First-principles data

rev-vdW-DF2 with HSE06 band edges predicts that Mg at an interstitial site (Mg(i)) in trigonal tellurium (P3121) (μi = μi(pure element) for every species) (remark: an unsure finite-size correction; a lower state may be missing; not checked against measurements) has a midgap formation energy of -0.43 eV and a preferred defect charge q with the electron chemical potential at mid-gap of 2 e.

HSE06-D3(BJ)//r²SCAN+rVV10 gives the reaction Ga(CH3)3(g) → Ga(CH3)2* + CH3* (dissociative adsorption; Ga(CH3)2 goes to the P atom and CH3 to the In atom) at the two atoms of one dimer (bare In and bare P) on bare InP (001) slab with a mixed-dimer 2×4 reconstruction (2.77 nm² surface cell) (remark: not checked against measurements) an E_ads of the unreacted molecule (negative = bound) of -1.01 eV and an E_rxn (product vs. separated reactants) of -1.32 eV.

HSE06 on r²SCAN geometries gives an O atom (bonded to 2 In and 2 Zn at 2.03 to 2.20 Å) in amorphous oxide with a metal composition of In:Ga:Zn = 1:1:2 (quenched sample no. 4, free of defects) (remark: such values missed their lab check; a learned potential made the glass; the sign means little, as η is near 1) a ¹⁷O quadrupole coupling C_Q (eQV_zz/h) of -1.85 MHz.

HSE06-D3(BJ)//r²SCAN+rVV10 gives the reaction MoOCl3* + H2 → MoHOCl2* + HCl on amorphous SiO2 with an OH density of 4.1 per nm², holding the product of O-H* + MoOCl4 → O-MoOCl3* + HCl (1.45 nm² supercell) (remark: not checked against measurements; one patch of a glass that a learned potential made; the slab has a lower form) an activation barrier from the adsorbed state of 1.26 eV, an apparent activation energy relative to the separated reactants of 1.22 eV, an adsorbed-product state energy with respect to the isolated reactants of 0.43 eV, a ΔEr for non-interacting reactants going to non-interacting products of 0.84 eV and a gaseous product desorption energy of 0.42 eV.